When Ta4Mn6NiAu in P-3m1 is calculated with LDA (remark: doubtful: it includes the strain energy of another functional's geometry), the energy of mixing from Ta2Mn3Au and Ta2Mn3Ni in the P63/mmc structure is 8.963 meV/atom.